compound & space group & case & theory & result \\
\hline
Cd5Hg2S6Se & No. 44 & +2% [100] uniaxial strain, lateral dimensions fixed & PET-OMat-S (machine-learned potential) & lowest optical phonon frequency at Γ (imaginary shown as negative) 24.08 cm⁻¹ \\
ordered ZrIn0.5Al0.5 & No. 119 & - & DFT (PBEsol) & resistivity ρ at 300 K 46.2 micro-ohm cm \\